restructured bare (001) surface of monoclinic HfO2 following exchange of 5.7 oxygen atoms per nm² for 2 Cl apiece, 1.05 nm² supercell
functional: r2SCAN+rVV10
remark: a rebuilt layer, which a real surface needn't reach
vacuum-referenced VBM of the slab's upper half: -8.38 eV
CBM of the slab's upper half vs. vacuum: -3.76 eV

AlN(10-10), with one OH on each top Al and one H on each top N, after adsorbing 1.1 HF per nm², 0.93 nm² cell
functional: HSE06//r2SCAN+rVV10
remark: a rebuilt layer, which a real surface needn't reach; the starting surface has a lower form
vacuum-referenced VBM of the slab's upper half: -6.06 eV
CBM of the slab's upper half vs. vacuum: -1.02 eV

initially clean α-Al2O3(0001) surface with 2.9 O atoms per nm² each replaced by 2 Br, 1.37 nm² supercell
functional: r2SCAN+rVV10
remark: a rebuilt layer, which a real surface needn't reach
vacuum-referenced VBM of the slab's upper half: -7.67 eV
CBM of the slab's upper half vs. vacuum: -3.91 eV

reorganized amorphous SiO2 surface with fluorine after HF adsorption to a coverage of 4.1 nm⁻², 1.45 nm² supercell
functional: HSE06//r2SCAN+rVV10
remark: a rebuilt layer, which a real surface needn't reach; one patch of a glass that a learned potential made
vacuum-referenced VBM of the slab's upper half: -9.77 eV
CBM of the slab's upper half vs. vacuum: -1.96 eV

Cl-adsorbed β-Si3N4(10-10) (3.0 atoms/nm² added to the pristine surface), 1.32 nm² supercell
functional: r2SCAN+rVV10
remark: a rebuilt layer, which a real surface needn't reach
vacuum-referenced VBM of the slab's upper half: -6.43 eV
CBM of the slab's upper half vs. vacuum: -3.25 eV

2×1-reconstructed Si0.5Ge0.5(100) surface, one H per dimer atom, after 6.5 H per square nanometre are replaced by I, 1.23 nm² supercell
functional: HSE06//r2SCAN+rVV10
remark: one random arrangement of the alloy; r2SCAN+rVV10 missed its lab check on level shifts
vacuum-referenced VBM of the slab's upper half: -5.83 eV
CBM of the slab's upper half vs. vacuum: -4.24 eV

a rearranged form of bare β-Ga2O3(010), after replacing 2.9 O per nm² by 2 Cl each, 1.37 nm² cell
functional: r2SCAN+rVV10
remark: a rebuilt layer, which a real surface needn't reach
vacuum-referenced VBM of the slab's upper half: -7.40 eV
CBM of the slab's upper half vs. vacuum: -4.12 eV

OH-terminated a-InGaZnO4 (rearranged) after substitution of Br for 3.4 OH per nm², 1.16 nm² supercell
functional: HSE06//r2SCAN+rVV10
remark: a rebuilt layer, which a real surface needn't reach; one patch of a glass that a learned potential made
vacuum-referenced VBM of the slab's upper half: -7.65 eV
CBM of the slab's upper half vs. vacuum: -4.58 eV